Within r²SCAN, Ga26O3N21 [Pm] (wavelength: 555, thickness: 200) is found to have a ΔR between polarizations at 555 nm of 4 points.
Within r²SCAN, Sc4Ca6Li2O11 [R-3m] is found to have a ΔR between polarizations at 555 nm of 9 points.